DFT results

crystal & system & functional & remark & acid dissociation constant (pKa) at 25 °C \\
\hline
ionization equilibrium H3NSO3 ⇌ H⁺ + H2NSO3⁻ (aqueous) & ligand, in any protonation state: sulfamate & ωB97M-V/C-PCM//B3LYP-D4 with no outer waters and a literature proton hydration energy & the same calculation in ωB97M-V/SMD missed its lab check & -0.7 \\